Computed values

compound & symmetry & case & method & remark & result \\
\hline
Sc2ZnGeN4 & I-4, tetragonal & - & PET-OMAD-S (machine-learned potential) & without LO-TO splitting & highest Γ-point phonon frequency 677 1/cm \\
B4PAsSb2 & Pmm2, orthorhombic & under 4 GPa pressure & r2SCAN meta-GGA & without LO-TO splitting & highest Γ-point phonon frequency 728 1/cm \\
Pd-Ni-Al compound PdNi2Al & P4/mmm, tetragonal & - & BLYP & - & heat of formation -0.46 eV/atom \\
strontium lead sulfide (Sr4PbS5) & I4/mmm, tetragonal & - & PET-OMAD-S (machine-learned potential) & - & modulus of rigidity (Hill average) 30.49 GPa; Young's modulus (Voigt–Reuss–Hill average) 76.52 GPa; elastic stiffness coefficient c11 91.08 GPa; elastic stiffness coefficient c12 46.43 GPa; elastic stiffness coefficient c13 18.14 GPa; elastic stiffness coefficient c33 120.5 GPa \\
magnesium tin sulfide (MgSn2S3) & I4/mmm, tetragonal & - & DFT (PBEsol) & - & mean atomic volume 22.2 Å³ per atom \\
Ti2CN & Cmc2_1, orthorhombic & - & r2SCAN meta-GGA & - & heat of formation -0.95 eV/atom \\
LaYGaSi & F-43m & - & DFT (PBEsol) & - & mean density of states in a window of roughly ±0.2 eV centred on EF 0.696 states/eV per atom; mean Fermi velocity ⟨vF⟩ 4.202 10⁵ m/s; elastic stiffness coefficient c11 62.37 GPa; elastic stiffness coefficient c12 72.49 GPa; elastic stiffness coefficient c44 29.60 GPa; Drude ħω_p (rms average over x, y and z) 4.345 eV \\
NbMoCN & R3m, rhombohedral & under 10 GPa pressure & HSE06 hybrid DFT & - & softest optical mode frequency at q = 0 (negative if unstable) 180.6 1/cm \\
SnSi3 & P3m1 & -0.75% biaxial strain in the (0001) plane & PET-OMAD-S (machine-learned potential) & - & E_strain 1.211 meV per atom; ⟨σ∥⟩ (tension positive) -1.137 GPa \\
strontium calcium silicide (SrCa2Si) & P4/mmm, tetragonal & - & r²SCAN+rVV10 & - & heat of formation -0.17 eV/atom \\
magnesium cadmium zinc telluride (Mg2CdZnTe4) & P-4m2, tetragonal & +1% (110) biaxial strain & LDA+U & - & E_strain 0.848 meV per atom; ⟨σ∥⟩ (tension positive) 0.429 GPa \\
lead tin zinc sulfide (Pb2SnZnS4) & Pm, monoclinic & - & MACE-MPA-0 (machine-learned potential) & doubtful: it relaxed to a cell whose proportions differ from the given one's by over 8% & softest optical mode frequency at q = 0 (negative if unstable) 20.32 1/cm \\